DFT-r2SCAN gives ordered Hf₀.₅Ti₀.₅O₂ (space group P2₁) (+3% uniaxial deformation along [001]) a unit-cell edge length a of 4.953 angstrom, a unit-cell parameter b of 4.977 angstrom, a c-axis lattice parameter of 5.288 angstrom, a mass per unit volume of 7.503 g cm⁻³, an average nearest-neighbor distance of 1.980 angstrom and a minimum first-shell distance around O of 1.866 angstrom. In the lab, unstrained Hf0.5Ti0.5O2 (Pbcn) shows a density of 7.21 g/cm³.

DFT-PBE predicts that In4P3Sb (space group Amm2) has a unit-cell edge length a of 4.328 angstrom, a unit-cell parameter b of 8.681 angstrom, a c-axis lattice parameter of 12.28 angstrom, a mass per unit volume of 4.853 g cm⁻³ and an average nearest-neighbor distance of 2.617 angstrom.

DFT-PBEsol predicts that HfZr₂O₆ (space group Immm) (pressurized to 16 GPa) has a unit-cell edge length a of 3.507 angstrom, a unit-cell parameter b of 4.960 angstrom, a c-axis lattice parameter of 10.52 angstrom, a mass per unit volume of 8.290 g cm⁻³, an average nearest-neighbor distance of 2.141 angstrom and a minimum first-shell distance around O of 2.136 angstrom.

DFT-PBEsol gives SrNb₂O₆ (space group P4/mmm) a unit-cell edge length a of 3.924 angstrom, a c-axis lattice parameter of 7.952 angstrom, a mass per unit volume of 5.009 g cm⁻³, an average nearest-neighbor distance of 2.043 angstrom, a minimum first-shell distance around Sr of 2.697 angstrom and a longest Sr bond length in the first coordination shell of 2.775 angstrom. In the lab, SrNb2O6 (monoclinic, P21/c) shows a density of 5.11 g/cm³ (298 K).